According to LDA, orthorhombic antipolar Hf₀.₅Zr₀.₅O₂ (space group No. 61, Pbca) containing barium on 6.25% and tantalum on 12.5% of its cation sites (zero external stress, random alloy modelled by one Hf₁₃Zr₁₃Ta₄Ba₂O₆₄ SQS) (remark: not checked against measurements) has a shortest edge of the pseudocubic cell of 5.000 Å, a middle edge of the pseudocubic cell of 5.044 Å and a longest edge of the pseudocubic cell of 5.224 Å.
According to r2SCAN+rVV10, polar orthorhombic (Pca21) HfO₂ with Y on 6.25% of the cation sites and compensating vacancies on 1.56% of the O sites (on a (111) polar-phase template at -3% epitaxial strain, in its own energetically favored orientation, one Hf₃₀Y₂O₆₃ quasirandom configuration) (remark: not checked against measurements) has a shortest edge of the pseudocubic cell of 5.006 Å, a middle edge of the pseudocubic cell of 5.041 Å and a longest edge of the pseudocubic cell of 5.175 Å.
At the GGA-PBEsol level, monoclinic HfO₂, space group P21/c, doped with sodium (6.25% of cation sites) and containing 4.69% compensating oxygen vacancies (zero external stress, random alloy modelled by one Hf₃₀Na₂O₆₁ SQS) (remark: not checked against measurements) shows a shortest edge of the pseudocubic cell of 5.110 Å, a middle edge of the pseudocubic cell of 5.172 Å and a longest edge of the pseudocubic cell of 5.291 Å.
According to GGA-PBEsol, monoclinic (P21/c) ZrO₂ with Y on 6.25% of cation sites and H on 3.12% of anion sites (zero external stress, random alloy modelled by one Zr₃₀Y₂O₆₂H₂ SQS) (remark: not checked against measurements) has a shortest edge of the pseudocubic cell of 5.150 Å, a middle edge of the pseudocubic cell of 5.208 Å and a longest edge of the pseudocubic cell of 5.317 Å.
At the HSE level, monoclinic P21/c HfO₂ co-doped with Ca (6.25%) and Ta (12.5%) on the cation sublattice (zero external stress, random alloy modelled by one Hf₂₆Ta₄Ca₂O₆₄ SQS) (remark: not checked against measurements) shows a shortest edge of the pseudocubic cell of 5.129 Å, a middle edge of the pseudocubic cell of 5.175 Å and a longest edge of the pseudocubic cell of 5.298 Å.
According to r²SCAN, antipolar orthorhombic (Pbca) ZrO₂ doped with 6.25 cat.% La, charge-compensated by oxygen vacancies on 1.56% of the O sites (on a (111) polar-phase template at -2% epitaxial strain, in its own energetically favored orientation, one Zr₃₀La₂O₆₃ quasirandom configuration) (remark: not checked against measurements) has a shortest edge of the pseudocubic cell of 5.039 Å, a middle edge of the pseudocubic cell of 5.102 Å and a longest edge of the pseudocubic cell of 5.265 Å.
At the r²SCAN level, Ca-doped tetragonal (P42/nmc) ZrO₂ with Ca on 6.25% of cation sites and compensating vacancies on 3.12% of O sites (on a (001) polar-phase template at +2% epitaxial strain, in its own energetically favored orientation, one Zr₃₀Ca₂O₆₂ quasirandom configuration) (remark: not checked against measurements; the tetragonal cell is distorted, and is tetragonal only on average) shows a shortest edge of the pseudocubic cell of 5.088 Å, a middle edge of the pseudocubic cell of 5.203 Å and a longest edge of the pseudocubic cell of 5.344 Å.
According to GGA-PBEsol, antipolar orthorhombic (Pbca) HfO₂ doped with 3.12 cat.% Be, charge-compensated by oxygen vacancies on 1.56% of the O sites (on a (111) polar-phase template at 0% epitaxial strain, in its own energetically favored orientation, one Hf₃₁BeO₆₃ quasirandom configuration) (remark: not checked against measurements) has a shortest edge of the pseudocubic cell of 5.012 Å, a middle edge of the pseudocubic cell of 5.032 Å and a longest edge of the pseudocubic cell of 5.224 Å.
At the GGA-PBEsol level, non-polar orthorhombic (Pbcn) HfO2 with Se on 3.12% of the anion sites (stress-free, Hf32O62Se2 cell) (remark: not checked against measurements) shows a shortest edge of the pseudocubic cell of 4.964 Å, a middle edge of the pseudocubic cell of 5.225 Å and a longest edge of the pseudocubic cell of 5.726 Å.
According to r²SCAN, polar orthorhombic (Pca21) HfO2 with Al on 6.25% of the cation sites and Nb on 6.25% of the cation sites (clamped to the polar phase's (001) plane at -2% biaxial strain, in its own lowest orientation, one quasi-random Hf28Al2Nb2O64 cell) (remark: not checked against measurements) has a shortest edge of the pseudocubic cell of 4.891 Å, a middle edge of the pseudocubic cell of 5.152 Å and a longest edge of the pseudocubic cell of 5.270 Å.
According to GGA-PBEsol, antipolar orthorhombic (Pbca) Hf0.5Zr0.5O2 with Al on 12.5% of the cation sites and Mo on 6.25% of the cation sites (stress-free, one quasi-random Hf13Zr13Al4Mo2O64 cell) (remark: not checked against measurements) has a shortest edge of the pseudocubic cell of 4.963 Å, a middle edge of the pseudocubic cell of 5.014 Å and a longest edge of the pseudocubic cell of 5.183 Å.
According to LDA, orthorhombic antipolar ZrO₂ (space group No. 61, Pbca) containing calcium on 3.12% and tungsten on 3.12% of its cation sites (zero external stress, random alloy modelled by one Zr₃₀CaWO₆₄ SQS) (remark: not checked against measurements) has a shortest edge of the pseudocubic cell of 4.988 Å, a middle edge of the pseudocubic cell of 5.034 Å and a longest edge of the pseudocubic cell of 5.210 Å.
At the r2SCAN+rVV10 level, the tetragonal polymorph of HfO₂ (P42/nmc) with 12.5% of its cations replaced by Y, one cation plane normal to the polar phase's b axis being filled before the adjacent one is started, and 3.12% of its O sites left vacant to balance the charge (supercell of Hf₂₈Y₄O₆₂, σ_ij = 0 for all components) (remark: the tetragonal cell is distorted, and is tetragonal only on average) shows a shortest edge of the pseudocubic cell of 5.105 Å, a middle edge of the pseudocubic cell of 5.111 Å and a longest edge of the pseudocubic cell of 5.135 Å.
At the GGA-PBEsol level, tetragonal (P42/nmc) Hf0.75Zr0.25O2 with La on 6.25% of the cation sites and compensating vacancies on 1.56% of the O sites (stress-free, one quasi-random Hf23Zr7La2O63 cell) (remark: not checked against measurements; the tetragonal cell is distorted, and is tetragonal only on average) shows a shortest edge of the pseudocubic cell of 5.106 Å, a middle edge of the pseudocubic cell of 5.106 Å and a longest edge of the pseudocubic cell of 5.180 Å.
At the GGA-PBEsol level, polar orthorhombic (Pca21) Hf0.5Zr0.5O2 with Ba on 6.25% of the cation sites and compensating vacancies on 3.12% of the O sites (clamped to the polar phase's (001) plane at 0% biaxial strain, in its own lowest orientation, one quasi-random Hf15Zr15Ba2O62 cell) (remark: not checked against measurements) shows a shortest edge of the pseudocubic cell of 5.033 Å, a middle edge of the pseudocubic cell of 5.115 Å and a longest edge of the pseudocubic cell of 5.286 Å.
At the r2SCAN+rVV10 level, antipolar orthorhombic (Pbca) HfO2 with La on 3.12% of the cation sites, Y on 3.12% of the cation sites and compensating vacancies on 1.56% of the O sites (stress-free, one quasi-random Hf30LaYO63 cell) (remark: not checked against measurements) shows a shortest edge of the pseudocubic cell of 5.009 Å, a middle edge of the pseudocubic cell of 5.082 Å and a longest edge of the pseudocubic cell of 5.241 Å.
At the LDA level, tetragonal (P42/nmc) ZrO2 with Mg on 6.25% of the cation sites and Nb on 12.5% of the cation sites (stress-free, one quasi-random Zr26Nb4Mg2O64 cell) (remark: not checked against measurements) shows a shortest edge of the pseudocubic cell of 5.008 Å, a middle edge of the pseudocubic cell of 5.013 Å and a longest edge of the pseudocubic cell of 5.114 Å.
According to GGA-PBEsol, Mg-doped tetragonal (P42/nmc) HfO₂ with Mg on 6.25% of cation sites and compensating vacancies on 3.12% of O sites (on a (001) polar-phase template at -2% epitaxial strain, in its own energetically favored orientation, one Hf₃₀Mg₂O₆₂ quasirandom configuration) (remark: not checked against measurements; the tetragonal cell is distorted, and is tetragonal only on average) has a shortest edge of the pseudocubic cell of 4.923 Å, a middle edge of the pseudocubic cell of 5.099 Å and a longest edge of the pseudocubic cell of 5.157 Å.
At the r²SCAN level, monoclinic P21/c Hf₀.₅Zr₀.₅O₂ co-doped with La (6.25%) and W (3.12%) on the cation sublattice (zero external stress, random alloy modelled by one Zr₁₅Hf₁₄La₂WO₆₄ SQS) (remark: not checked against measurements) shows a shortest edge of the pseudocubic cell of 5.177 Å, a middle edge of the pseudocubic cell of 5.223 Å and a longest edge of the pseudocubic cell of 5.365 Å.
At the r2SCAN+rVV10 level, La-doped orthorhombic Pbcn HfO₂ with 6.25% of cation sites doped and charge-compensating O vacancies on 1.56% of O sites (on a (001) polar-phase template at -3% epitaxial strain, in its own energetically favored orientation, one Hf₃₀La₂O₆₃ quasirandom configuration) (remark: not checked against measurements) shows a shortest edge of the pseudocubic cell of 4.892 Å, a middle edge of the pseudocubic cell of 5.106 Å and a longest edge of the pseudocubic cell of 5.766 Å.
According to r2SCAN+rVV10, antipolar orthorhombic (Pbca) ZrO2 with Si on 6.25% of the cation sites and Ti on 6.25% of the cation sites (stress-free, one quasi-random Zr28Si2Ti2O64 cell) (remark: not checked against measurements) has a shortest edge of the pseudocubic cell of 4.983 Å, a middle edge of the pseudocubic cell of 5.072 Å and a longest edge of the pseudocubic cell of 5.205 Å.
According to r2SCAN+rVV10, antipolar orthorhombic (Pbca) Hf₀.₅Zr₀.₅O₂ doped with 12.5 cat.% Gd, charge-compensated by oxygen vacancies on 3.12% of the O sites (on a (001) polar-phase template at 0% epitaxial strain, in its own energetically favored orientation, one Hf₁₄Zr₁₄Gd₄O₆₂ quasirandom configuration) (remark: not checked against measurements) has a shortest edge of the pseudocubic cell of 5.087 Å, a middle edge of the pseudocubic cell of 5.130 Å and a longest edge of the pseudocubic cell of 5.267 Å.
At the GGA-PBEsol level, Al-doped tetragonal (P42/nmc) ZrO₂ with Al on 12.5% of cation sites and compensating vacancies on 3.12% of O sites (on a (001) polar-phase template at -2% epitaxial strain, in its own energetically favored orientation, one Zr₂₈Al₄O₆₂ quasirandom configuration) (remark: not checked against measurements; the tetragonal cell is distorted, and is tetragonal only on average) shows a shortest edge of the pseudocubic cell of 4.909 Å, a middle edge of the pseudocubic cell of 5.106 Å and a longest edge of the pseudocubic cell of 5.155 Å.
At the LDA level, antipolar orthorhombic (Pbca) Hf₀.₅Zr₀.₅O₂ doped with 18.8 cat.% Cr, charge-compensated by oxygen vacancies on 4.69% of the O sites (zero external stress, random alloy modelled by one Hf₁₃Zr₁₃Cr₆O₆₁ SQS) (remark: not checked against measurements) shows a shortest edge of the pseudocubic cell of 4.932 Å, a middle edge of the pseudocubic cell of 4.989 Å and a longest edge of the pseudocubic cell of 5.125 Å.